the Σ7 (21-30)[0001] symmetric tilt grain boundary in hcp Ru (uniaxial strain normal to the GB at 0 K (transverse lattice clamped), 54-site supercell, 4.3 Å minimum lateral extent, 12 Å between boundaries, 450 eV cutoff, strain measured from the clean bicrystal) was studied in DFT-r2SCAN, where its distance between the Ru-Ru neighbours that the load stretches most (at 0% strain) equals 2.92 Å and its radius of the largest void, to the nearest nucleus (at 0% strain) equals 2.0 Å.